rhombohedral Pb2CdSnTe4 (space group R3m, No. 160), +2% uniaxial strain along [0001], other dimensions held / DFT (r2SCAN) / total energy per atom referenced to zero strain: 1.703 meV atom⁻¹ / axial stress under uniaxial loading (tensile positive): 0.727 GPa
tetragonal Ti3Pd5 (space group P4/mmm, No. 123), +1.6% biaxial strain in the (110) plane, other dimensions held / hybrid DFT (HSE06) / total energy per atom referenced to zero strain: 9.566 meV atom⁻¹ / direction-averaged in-plane stress σip (positive for tension): 5.987 GPa